At the r2SCAN on r2SCAN+rVV10 geometries level, Mo-site-doped 2H-MoS2 (P63/mmc) with an atomic ratio Tc/(Mo + Tc) of 4.17% (7.7×10²⁰ cm⁻³) (bulk, supercell with neutral dopants, fixed undoped r2SCAN+rVV10 lattice, Wyckoff site symmetry mm2, spin-orbit coupling omitted) (remark: not checked against measurements; another form is close in energy, and other methods may prefer it; the conduction band edge is ill-defined) shows a shift on doping of the lowest level into which the conduction band edge splits (minority spin) of -0.130 eV, a spectral weight of the lowest level into which the conduction band edge splits (minority spin) of 24 %, a shift on doping of the second-lowest level into which the conduction band edge splits (minority spin) of -0.049 eV, a spectral weight of the second-lowest level into which the conduction band edge splits (minority spin) of 20 %, a shift on doping of the third-lowest level into which the conduction band edge splits (minority spin) of 0.035 eV and a spectral weight of the third-lowest level into which the conduction band edge splits (minority spin) of 46 %.
At the TASK on r2SCAN geometries level, the 4H polytype of SiC (P6₃mc) in which tellurium occupies 0.781% of the carbon sites (3.8×10²⁰ dopants per cm³) (neutral charge state, periodic dopant images, hexagonal site coordinated by 4 Si, cell held at the pristine r2SCAN lattice, point symmetry m (Cs), SOC neglected) (remark: not checked against measurements; another form is close in energy, and other methods may prefer it) shows a shift on doping of the lowest level into which the conduction band edge splits of -0.976 eV, a spectral weight of the lowest level into which the conduction band edge splits of 8 %, a shift on doping of the second-lowest level into which the conduction band edge splits of -0.021 eV and a spectral weight of the second-lowest level into which the conduction band edge splits of 83 %.
According to r²SCAN, substitutionally O-doped InAlP2 (P-4m2, 3.12% of P sites, 6.8×10²⁰ cm⁻³) (ordered alloy phase, periodic dopants in the neutral charge state, undoped r2SCAN lattice vectors, spin-orbit effects omitted) (remark: not checked against measurements) has a shift on doping of the lowest level into which the conduction band edge splits (majority spin) of 0.035 eV, a spectral weight of the lowest level into which the conduction band edge splits (majority spin) of 50 %, a shift on doping of the second-lowest level into which the conduction band edge splits (majority spin) of 0.119 eV and a spectral weight of the second-lowest level into which the conduction band edge splits (majority spin) of 37 %.
According to r2SCAN on r2SCAN+rVV10 geometries, 2H-MoS2 (P63/mmc) with Te on 2.08% of the S sites (7.7×10²⁰ cm⁻³) (bulk layered crystal, periodic array of neutral dopants, at the undoped r2SCAN+rVV10 lattice, no spin-orbit coupling) (remark: not checked against measurements) has a shift on doping of the lowest level into which the conduction band edge splits of -0.041 eV, a spectral weight of the lowest level into which the conduction band edge splits of 79 %, a shift on doping of the second-lowest level into which the conduction band edge splits of 0.039 eV and a spectral weight of the second-lowest level into which the conduction band edge splits of 19 %.
At the LAK on r2SCAN geometries level, β-phase Ga2O3 (C2/m) at a doping level of 1.6×10²¹ cm⁻³ (Te substituting for 4.17% of the Ga atoms) (periodically repeated neutral dopants, site with 6 O neighbors and point symmetry m, r2SCAN lattice constants of the pristine host, no SOC) (remark: not checked against measurements; another form is close in energy, and other methods may prefer it; the conduction band edge is ill-defined) shows a shift on doping of the lowest level into which the conduction band edge splits (minority spin) of -2.110 eV, a spectral weight of the lowest level into which the conduction band edge splits (minority spin) of 23 %, a shift on doping of the second-lowest level into which the conduction band edge splits (minority spin) of 0.392 eV and a spectral weight of the second-lowest level into which the conduction band edge splits (minority spin) of 74 %.
At the TASK on r2SCAN geometries level, heavily selenium-doped 3C-SiC (F-43m) with 1.56% carbon-site substitution (7.6×10²⁰ cm⁻³) (neutral dopants arranged periodically, fixed undoped r2SCAN cell, without spin-orbit interaction) (remark: not checked against measurements) shows a shift on doping of the lowest level into which the conduction band edge splits of -0.473 eV, a spectral weight of the lowest level into which the conduction band edge splits of 32 %, a shift on doping of the second-lowest level into which the conduction band edge splits of -0.002 eV and a spectral weight of the second-lowest level into which the conduction band edge splits of 66 %.
According to LAK on r2SCAN geometries, the 4H polytype of SiC (P6₃mc) in which titanium occupies 1.56% of the silicon sites (7.6×10²⁰ dopants per cm³) (neutral dopant in a periodic supercell, quasi-cubic site with 4 C neighbors, undoped r2SCAN lattice parameters, 3m site symmetry, without SOC) (remark: not checked against measurements; another form is close in energy, and other methods may prefer it) has a shift on doping of the lowest level into which the conduction band edge splits of -0.119 eV, a spectral weight of the lowest level into which the conduction band edge splits of 47 %, a shift on doping of the second-lowest level into which the conduction band edge splits of -0.015 eV, a spectral weight of the second-lowest level into which the conduction band edge splits of 30 %, a shift on doping of the third-lowest level into which the conduction band edge splits of 0.149 eV and a spectral weight of the third-lowest level into which the conduction band edge splits of 16 %.
According to TASK on r2SCAN geometries, the 4H polytype of SiC (P6₃mc) in which manganese occupies 1.56% of the silicon sites (7.6×10²⁰ dopants per cm³) (neutral dopant in a periodic supercell, quasi-cubic site with 4 C neighbors, undoped r2SCAN lattice parameters, 3m site symmetry, without SOC) (remark: not checked against measurements; another form is close in energy, and other methods may prefer it) has a shift on doping of the lowest level into which the conduction band edge splits (minority spin) of -0.063 eV, a spectral weight of the lowest level into which the conduction band edge splits (minority spin) of 78 %, a shift on doping of the second-lowest level into which the conduction band edge splits (minority spin) of 0.103 eV and a spectral weight of the second-lowest level into which the conduction band edge splits (minority spin) of 10 %.
At the TASK on r2SCAN geometries level, GaP:Ge (F-43m, [Ge] = 1.5×10²¹ cm⁻³, 6.25% of the Ga sublattice) (neutral dopants arranged periodically, fixed undoped r2SCAN cell, without spin-orbit interaction) (remark: not checked against measurements; its carriers are neither clearly free nor bound; the conduction band edge is ill-defined) shows a shift on doping of the lowest level into which the conduction band edge splits (majority spin) of -0.353 eV, a spectral weight of the lowest level into which the conduction band edge splits (majority spin) of 49 %, a shift on doping of the second-lowest level into which the conduction band edge splits (majority spin) of 0.061 eV and a spectral weight of the second-lowest level into which the conduction band edge splits (majority spin) of 49 %.
According to LAK on r2SCAN+rVV10 geometries, Mo-site-doped 2H-MoS2 (P63/mmc) with an atomic ratio Zr/(Mo + Zr) of 2% (3.7×10²⁰ cm⁻³) (bulk layered structure, periodically repeated neutral impurities, r2SCAN+rVV10 lattice of the pure host, spin-orbit coupling not included) (remark: not checked against measurements; its carriers just fill a band of the ordered array, and might be free in a random alloy) has a shift on doping of the lowest level into which the conduction band edge splits of 0.014 eV, a spectral weight of the lowest level into which the conduction band edge splits of 82 %, a shift on doping of the second-lowest level into which the conduction band edge splits of 0.067 eV and a spectral weight of the second-lowest level into which the conduction band edge splits of 15 %.
According to TASK on r2SCAN geometries, the 4H polytype of SiC (P6₃mc) in which bismuth occupies 0.781% of the carbon sites (3.8×10²⁰ dopants per cm³) (charge-neutral periodic doping, hexagonal site bonded to 4 silicon atoms, cell fixed to the undoped r2SCAN lattice, dopant site symmetry 3m, no spin-orbit interaction) (remark: not checked against measurements; another form is close in energy, and other methods may prefer it; its carriers are neither clearly free nor bound; the conduction band edge is ill-defined) has a shift on doping of the lowest level into which the conduction band edge splits (majority spin) of -0.477 eV, a spectral weight of the lowest level into which the conduction band edge splits (majority spin) of 16 %, a shift on doping of the second-lowest level into which the conduction band edge splits (majority spin) of -0.032 eV, a spectral weight of the second-lowest level into which the conduction band edge splits (majority spin) of 12 %, a shift on doping of the third-lowest level into which the conduction band edge splits (majority spin) of 0.009 eV and a spectral weight of the third-lowest level into which the conduction band edge splits (majority spin) of 65 %.
At the r²SCAN level, P4̅m2 InAlP2 with Ge at 1.4×10²¹ cm⁻³ on 6.25% of P sites (ordered alloy phase, periodic dopants in the neutral charge state, undoped r2SCAN lattice vectors, spin-orbit effects omitted) (remark: not checked against measurements) shows a shift on doping of the lowest level into which the conduction band edge splits (minority spin) of 0.033 eV, a spectral weight of the lowest level into which the conduction band edge splits (minority spin) of 47 %, a shift on doping of the second-lowest level into which the conduction band edge splits (minority spin) of 0.086 eV and a spectral weight of the second-lowest level into which the conduction band edge splits (minority spin) of 49 %.
According to LAK on r2SCAN geometries, InGaZnO4 (R3m) with Sb on 4% of the Zn sites (4.9×10²⁰ cm⁻³) (crystal with Ga and Zn in separate layers, periodic array of neutral dopants, at the undoped r2SCAN lattice, site symmetry m, no spin-orbit coupling) (remark: not checked against measurements) has a shift on doping of the lowest level into which the conduction band edge splits of -0.841 eV, a spectral weight of the lowest level into which the conduction band edge splits of 27 %, a shift on doping of the second-lowest level into which the conduction band edge splits of 0.242 eV and a spectral weight of the second-lowest level into which the conduction band edge splits of 73 %.
According to TASK on r2SCAN geometries, InAs (F-43m) with F on 3.12% of the As sites (5.6×10²⁰ cm⁻³) (periodic array of neutral dopants, at the undoped r2SCAN+rVV10 lattice, site symmetry mm2, no spin-orbit coupling) (remark: not checked against measurements) has a shift on doping of the lowest level into which the conduction band edge splits of -1.495 eV, a spectral weight of the lowest level into which the conduction band edge splits of 10 %, a shift on doping of the second-lowest level into which the conduction band edge splits of 0.257 eV and a spectral weight of the second-lowest level into which the conduction band edge splits of 79 %.
At the r²SCAN level, AlN (P63mc) with Tl on 2.78% of the Al sites (1.3×10²¹ cm⁻³) (periodic array of neutral dopants, at the undoped r2SCAN lattice, no spin-orbit coupling) (remark: not checked against measurements) shows a shift on doping of the lowest level into which the conduction band edge splits of -0.772 eV, a spectral weight of the lowest level into which the conduction band edge splits of 54 %, a shift on doping of the second-lowest level into which the conduction band edge splits of 0.488 eV and a spectral weight of the second-lowest level into which the conduction band edge splits of 44 %.